Calculated properties

Q: What does PBE+U give for tetragonal Eu2AgGa10Si2 (P4/nbm)?
A: The unit cell dimension a is 6.316 Å and the cell length c is 15.41 Å.

Task: estimate the DFT (PBEsol) result for trigonal SrCaCd4Sb4 (P-3m1) (+1% (0001) biaxial strain).
Answer: unit cell dimension a 4.720 Å, cell length c 15.11 Å, density 6.063 g/cm3, average nearest-neighbor distance ⟨dNN⟩ 2.962 Å, d_min(Ca–first shell) 3.234 Å and distance from calcium to the furthest atom in its first coordination sphere 3.234 Å